Simulation summary

Ca3Ga2O6 in I4/mmm, #139 was studied in MS-PBEl, where its E_form equals -2.39 eV/atom.
Within PET-OMat-S (machine-learned potential), Pd3AgCu2 in P-3m1 is found to have an E_form of -0.08 eV/atom.
Within HSE06 hybrid DFT, SrCuGa2Sn in Imm2, #44 (remark: doubtful: it includes the strain energy of another functional's geometry) is found to have an E_form of -0.39 eV/atom.
Within DFT (PBEsol), PbCdSn2Te3Se in Pmmm is found to have an E_form of -0.33 eV/atom.
Within rev-vdW-DF2, RbAgCaH4 in I4mm, #107 is found to have an E_form of -0.02 eV/atom.
Zr8MgAl in P4/m, #83 was studied in TM, where its E_form equals -0.08 eV/atom.
MgCd3Zn2O6 in P3m1, #156 was studied in r2SCAN+rVV10, where its E_form equals -1.59 eV/atom.
Within DFT-LDA, BeCu2PbTe4 in I-4, #82 (remark: doubtful: it includes the strain energy of another functional's geometry) is found to have an E_form of -0.09 eV/atom.
LaMoN2 in P4/mmm, #123 was studied in HSE06 hybrid DFT (remark: doubtful: it includes the strain energy of another functional's geometry), where its E_form equals -0.99 eV/atom.
Within vdW-DF-C09, KScPo2 in P6_3/mmc, #194 is found to have an E_form of -1.07 eV/atom.
Within DFT-LDA, Mg2La2CuAgP4 in Cm (remark: doubtful: it includes the strain energy of another functional's geometry) is found to have an E_form of -0.91 eV/atom.
Cd2Pb2SeTe3 in P3m1, #156 was studied in PET-OMat-S (machine-learned potential), where its E_form equals -0.39 eV/atom.